Simulation summary

r²SCAN run on NaRhTiO4 (Cmc21, #36) finished: ΔEf = -2.17 eV per atom
r2SCAN+U run on NaFeZr2F11 (C2/m) finished: mass density = 3.60 g/cm³, E_compound − E_competing phases = 3 meV per atom
r2SCAN+D3 run on PtHg4Cl2 (I4/mcm) finished: volume per atom = 22.0 Å^3/atom
r2SCAN+rVV10 run on In2CrBr4 (Cmce, #64) finished: largest local moment = 3.56 μ_B, saturation magnetization = 0.21 T, E(lowest non-FM order) − E(FM) = 1 meV per magnetic atom
HSEsol run on CsHgSe (Cm, #8) finished: volume per atom = 41.7 Å^3/atom
GGA-PBE run on Nb4ReRu3 (Im-3m) finished: magnetic moment = 0.00 Bohr magnetons per atom
r²SCAN run on ScBeGe (P63/mmc, #194) finished: mass density = 4.50 g/cm³, cohesive energy Ec = 4.55 eV per atom, density of states at the Fermi energy = 0.418 per eV per atom
r²SCAN run on inverse spinel Co2SnO4 (Imma) finished: calculated minimum direct band gap = 0.71 eV
HSE run on NaScBe4P4 (P-3m1, #164) finished: calculated energy band gap = 0.07 eV
r²SCAN run on NaCaCrH6 (F-43m) finished: largest local moment = 2.01 μ_B, saturation magnetization = 0.00 T, E(lowest non-FM order) − E(FM) = -7 meV per magnetic atom
HSE run on NaIn4Br5 (Amm2, #38) finished: calculated energy band gap = 1.91 eV
r²SCAN run on S2N2 (P21/c, #14) finished: volume per atom = 17.7 Å^3/atom